DFT results

1. TiSiC2 (space group P3m1), B-for-Si substitution (site 2 of 3), 1 out of 9: PBEsol substitutional energy 2.88 eV
2. Bi2Te3, sheet: PBEsol harmonic average of the effective mass of holes over crystal directions 0.833 m_0
3. As2Se3 (space group R-3m), sheet, 3 layers: HSE06+D3(BJ) theoretical energy band gap 0.75 eV; vs observed: bulk As2Se3 (amorphous): optical gap = 1.76 eV (Tauc plot)
4. α-Ta, (111) facet, film 8.5 angstroms in thickness: PET-OMAD-S (machine-learned potential) surface energy γ 2.83 J/m^2; vs observed: Ta (bcc, Im-3m): mean surface energy = 2.8 J/m²